DFT (r2SCAN) predicts that Ti₃Fe₂Ga₃ [P6̄2m] has an imaginary part of the interband dielectric function at 3 eV of 19 and an imaginary part of the interband dielectric function at 5 eV of 10.